We ran r²SCAN with HSE06 band edges + a polaron self-interaction correction on a hafnium dopant on a zinc site in zinc blende ZnSe (remark: spin-orbit coupling matters here, and is left out; less sure for a partly filled d or f shell; the host's gap may be too narrow) and found that its charge-state transition level (+2/+1) referenced to the VBM is 1.66 eV and its charge-state transition level (+2/+1) under the CBM is 0.76 eV.
When the third transition state in the aqueous cleavage of the Zn-O bond of Zn(OH)(H2O)2-OZn(OH)(H2O)2 (a cluster model of an oxide of In, Ga, Zn or Sn, such as IGZO or ITO) by oxalic acid (3 further explicit waters, etchant at 1 mol/L, a path on which the metal first binds the new group; at this point: Zn-O breaks) is calculated with B3LYP-D4/C-PCM, the Zn-O bond distance (bond to the leaving group) is 2.749 Å and the imaginary frequency magnitude is 98 cm⁻¹.
We ran rev-vdW-DF2 on Al–Cl bond cleavage in Al(CH₃CH(CH₂)CH₃)Cl* to give Al(CH₃CH(CH₂)CH₃)* and Cl* on Al-terminated RuAl(100) and found that its Al–Cl distance in the transition state, breaking bond is 3.83 Å, its imaginary frequency of the transition state (magnitude, rigid slab) is 8 cm⁻¹, its total net Bader charge of the adsorbed species in the TS geometry is 0.07 e and its zero-point energy correction to the forward activation energy is -0.01 eV.
We ran r²SCAN+rVV10 on yttrium-doped wurtzite GaN (33.3% of cation sites) (fully relaxed, single Ga₃₂Y₁₆N₄₈ SQS) and found that its average Bader charge of Ga is 1.61 e, its average Bader charge of Y is 1.98 e and its average Bader charge of N is -1.74 e.
When the dissociation of adsorbed SiClI into adsorbed SiI and adsorbed Cl on the Ru/Si-terminated (110) surface of CsCl-type RuSi is calculated with harmonic transition-state theory on r²SCAN+rVV10//rev-vdW-DF2 (remark: the same calculation in rev-vdW-DF2 missed its lab check on barriers), the log10 kf(200 °C) in s⁻¹ is 6.5, the log10 kf(300 °C) in s⁻¹ is 7.6, the log10 kf(400 °C) in s⁻¹ is 8.3 and the base-10 logarithm of the per-site reverse rate constant in s⁻¹ at 300 °C and unit coverages is 10.7.
When the gas-phase dissociation Mo(iPrCp)2⁺ → Mo(iPrCp) + iPrCp⁺ (rearranged) is calculated with ωB97M-V//ωB97X-D3(BJ) (remark: not checked against measurements), the 0 K dissociation energy is 7.02 eV.
We ran PBE0-D3(BJ)/SMD//B3LYP-D4 on the aqueous cleavage of the Si-O bond of Si(OH)2-O in the ring Si(OH)2O(Si(OH)2O) (a cluster model of strained SiO2) by F⁻ (3 further explicit waters, etchant at 1 mol/L, associative path) (remark: this method missed its lab check; the change with temperature is unreliable) and found that its per-bond log10 TST rate (rate in s⁻¹) for 1 M etchant at T = 80 °C is 7.9.
We ran LDA on wurtzite Zn0.67Mg0.33O with In on 8.33% of the cation sites and compensating vacancies on 4.17% of the cation sites (stress-free, one quasi-random Zn26Mg16In4O48 cell, single domain) (remark: the same calculation in r2SCAN+rVV10 missed its lab check) and found that its d33 is 66.8 pm/V, its d31 is -22.8 pm/V, its d15 is -8.4 pm/V and its effective piezoelectric coefficient d33,f of a clamped film along c is 23.34 pm/V.